MgSnO3 (Pbca) by HSE06 with spin-orbit coupling => minimum direct gap minus fundamental gap from HSE06 with spin-orbit coupling 0.00 eV, HSE06 energy gap without minus with spin-orbit interaction 0.00 eV
monoclinic KLiSi2O5 (P21, no. 4) by HSE06 with spin-orbit coupling => minimum direct gap minus fundamental gap from HSE06 with spin-orbit coupling 0.08 eV, HSE06 energy gap without minus with spin-orbit interaction 0.00 eV